[r2SCAN] Nb6CrGa2 (#189): Nb 4d PDOS per atom integrated over occupied states = 4.2, centre of gravity of the occupied Nb 4d states with respect to the Fermi energy = -1.86 eV, Cr 3d PDOS per atom integrated over occupied states = 5.1, centre of gravity of the occupied Cr 3d states with respect to the Fermi energy = -1.78 eV, Ga 4s PDOS per atom integrated over occupied states = 1.0, centre of gravity of the occupied Ga 4s states with respect to the Fermi energy = -6.90 eV